{"compound": "amorphous oxide with a metal composition of In:Ga:Zn = 2:2:1", "system": "O atom (bonded to 2 In and 1 Zn at 2.02 to 2.11 Å), sample 4, generated by quenching, no defect introduced", "method": "LAK on r2SCAN geometries", "remark": "such values missed their lab check; a learned potential made the glass", "quadrupole coupling C_Q of ¹⁷O [MHz]": 4.66}
{"compound": "NbSi2", "space_group": "P6222", "system": "Si vacancy", "method": "LAK + defect scattering theory", "remark": "not checked against measurements", "residual resistivity in the dilute limit (averaged over directions) [μΩ cm per at.%]": 54.7}
{"compound": "ZnO (10-10)", "space_group": "P6₃mc", "system": "wurtzite, 19.6 Å thick slab, relaxed (1×1) surface cell, cleaved between planes 1.87 Å apart, each face terminated by Zn and O, O atom 0.93 Å below the topmost atom", "method": "DFT (r2SCAN)", "outward displacement from the bulk site [Å]": -0.02, "lateral displacement from the bulk site [Å]": 0.02, "Bader charge [e]": -1.25, "shortest O-Zn distance [Å]": 1.917}
{"compound": "ZrO₂ in the polar orthorhombic Pca2_1 structure with La replacing 3.12% and Al replacing 3.12% of the cations, charge-balanced by vacancies on 1.56% of the O sites", "system": "at zero stress, single quasirandom Zr₃₀LaAlO₆₃ supercell without domain walls, tensor axes: 1 long axis, 3 along P (P = 0 in fluorite)", "method": "DFT (r2SCAN)", "remark": "not checked against measurements", "elastic constant C44 [GPa]": 83, "elastic constant C55 [GPa]": 79, "elastic constant C66 [GPa]": 109}
{"compound": "bare TiN(100)", "system": "reaction MoOCl4 → MoOCl3* + Cl* at a full inhibitor layer of butanethiol (bound by BuSH → C4H9S* + ½ H2; 5.6 per nm²), 1.78 nm² cell, gas at 10 Pa", "method": "transition-state theory on rev-vdW-DF2//r2SCAN+rVV10", "remark": "not checked against measurements; from a constrained structure, not a true saddle; its electronic state is in doubt; the adsorbed precursor is ionized, so this holds only at about one per cell; the inhibitors move aside, over an unknown barrier; the reference layer relaxed to a lower form; with estimated vibrations", "log10 of the rate constant of the reaction from the adsorbed state in s⁻¹ (400 °C)": -9.5}
{"compound": "EI fragmentation GaCl₂(PH₃) + e⁻ → [PH₃]⁺ + GaCl₂ + 2e⁻ (gas phase)", "method": "B2GP-PLYP-D3(BJ)//ωB97X-D3(BJ)", "remark": "not checked against measurements", "thermochemical threshold energy at 0 K [eV]": 10.18}
{"compound": "anatase TiO₂", "space_group": "I4₁/amd", "system": "N at the O position (NO), charge 0, spin 1/2, about C2v symmetry, nucleus: O with 3 Ti at 1.92 to 2.00 Å, 2.52 Å from the atom with the most spin, mean of 2 alike", "method": "hybrid DFT (HSE06)", "remark": "this charge is never the stable one", "principal ¹⁷O hyperfine value (smallest in size) [MHz]": -0.36, "principal ¹⁷O hyperfine value (middle in size) [MHz]": 1.40, "principal ¹⁷O hyperfine value (largest in size) [MHz]": -6.18, "core-polarization part of the isotropic ¹⁷O hyperfine coupling [MHz]": 2.15}
{"compound": "the aqueous cleavage of the Si-N bond of Si(NH2)3-NHSiH3 (a cluster model of silicon nitride) by water (helped by F⁻)", "system": "3 further explicit waters, etchant at 1 mol/L, associative path", "method": "ωB97M-V/SMD//B3LYP-D4", "remark": "this method missed its lab check", "electronic energy of the reactant complex relative to the separated reactants [kJ/mol]": -46.3, "electronic energy of the first transition state relative to the separated reactants (Si-O forms and 2 H transfers) [kJ/mol]": 29.6, "electronic energy of the first intermediate relative to the separated reactants (adduct) [kJ/mol]": -56.7, "electronic energy of the second transition state relative to the separated reactants (H transfer) [kJ/mol]": -13.6, "electronic energy of the second intermediate relative to the separated reactants (adduct) [kJ/mol]": -23.2, "electronic energy of the third transition state relative to the separated reactants (H transfer) [kJ/mol]": -20.8}
{"compound": "amorphous oxide with a metal composition of In:Ga:Zn = 2:3:1", "system": "O atom (bonded to 2 In, 1 Ga and 1 Zn; 3.10 Å from the defect) at interstitial H (charge -1; as a hydroxyl; nearest metals Zn at 2.5 Å, Ga at 2.5 Å, Ga at 2.6 Å, Ga at 2.8 Å and Ga at 3.2 Å)", "method": "DFT (r2SCAN)", "remark": "not checked against measurements; a learned potential made the glass; metals trap two of the electrons, and in HSE06 such forms are almost never as stable as charge +1; without the cell's charged background, about 0.2 eV higher per unit of positive charge; with the core hole its sign may differ", "initial-state O 1s binding-energy shift (relative to its element's mean in the defect-free film) [eV]": -0.38, "initial-state O 1s binding-energy shift (relative to the same atom without the defect) [eV]": -0.16}
{"compound": "hydrolysis of Si(OSiH₃)₂(OH)–OSiH₃ (a cluster mimicking SiO₂) at the Si–O bond promoted by H₂SO₄(aq)", "system": "associative mechanism, 3 additional explicit waters, preformed etchant complex at 1 mol/L", "method": "ωB97M-V/C-PCM//B3LYP-D4", "remark": "this method missed its lab check", "Gibbs energy of the reactant complex relative to the separated reactants (25 °C) [kJ/mol]": 33.4, "Gibbs energy of the first transition state relative to the separated reactants (Si-O forms, 25 °C) [kJ/mol]": 71.9, "Gibbs energy of the first intermediate relative to the separated reactants (adduct, 25 °C) [kJ/mol]": 70.8, "Gibbs energy of the second intermediate relative to the separated reactants (adduct, 25 °C) [kJ/mol]": 65.9, "Gibbs energy of the third transition state relative to the separated reactants (Si-O breaks and H transfer, 25 °C) [kJ/mol]": 66.3, "Gibbs energy of the product complex relative to the separated reactants (25 °C) [kJ/mol]": 46.3}
{"compound": "gas-phase dissociative electron attachment e⁻ + Mo(NtBu)2(NH2)2 → Mo(NtBu)2(NH2)⁻ + NH2", "method": "B2GP-PLYP-D3(BJ)//ωB97X-D3(BJ)", "remark": "not checked against measurements", "thermochemical threshold energy at 0 K [eV]": 2.71}
{"compound": "gas-phase HCl activation by Pt(CH₃)₂(CO)₂ through oxidative addition to yield PtH(CH₃)₂Cl(CO)₂", "method": "transition-state theory with Eckart tunneling on ωB97M-V//ωB97X-D3(BJ)", "remark": "this method missed its lab check on rates; may be far slower at low pressure", "log10 of the reaction probability per collision (100 °C, high-pressure limit)": -27.9, "log10 of the reaction probability per collision (200 °C, high-pressure limit)": -22.9, "log10 of the reaction probability per collision (300 °C, high-pressure limit)": -19.6, "log10 of the reaction probability per collision (400 °C, high-pressure limit)": -17.2}